{"formula": "MgNiO(OH)F", "sg": "P3m1", "xc": "HSE06", "site magnetic moment (max.) [μ_B]": 1.69, "saturation magnetic polarisation J_s [T]": 0.00}
{"formula": "tantalum ruthenium germanide TaRuGe", "sg": "P-62m", "xc": "PBE", "net spin moment [μB per atom]": 0.00}
{"formula": "cerium nitride Ce3N4", "sg": "R-3m", "xc": "r2SCAN", "calculated band gap [eV]": 1.10}
{"formula": "indium lead phosphide In2PbP2", "sg": "P63/mmc", "xc": "r2SCAN", "net spin moment [μB per atom]": 0.00}